Calculated properties

compound  space group  method  result
Na2NpSnO6  P21/c  r²SCAN  sizes of spin moments (with spin-orbit coupling, Np) 0.94 μB
CaO$_{3}$Pt  #62  HSE  calculated least direct gap 2.19 eV; calculated band gap with spin-orbit coupling 2.06 eV; calculated least direct gap with spin-orbit coupling 2.06 eV
ordered La$_{3}$AsTe$_{1.5}$Se$_{0.5}$  #12  r²SCAN+rVV10  states at the Fermi level per eV per atom of its element (La 5d) 0.63; states at the Fermi level per eV per atom of its element (La 4f) 0.11; states at the Fermi level per eV per atom of its element (As 4s) 0.002; states at the Fermi level per eV per atom of its element (As 4p) 0.057; states at the Fermi level per eV per atom of its element (Te 5s) 0.002; states at the Fermi level per eV per atom of its element (Te 5p) 0.064
TaW  Imma  r²SCAN  interband ε2 (0.5 eV) 26; interband ε2 (0.75 eV) 34; interband ε2 (1 eV) 41; interband ε2 (1.25 eV) 33; interband ε2 (1.5 eV) 26; interband ε2 (2 eV) 20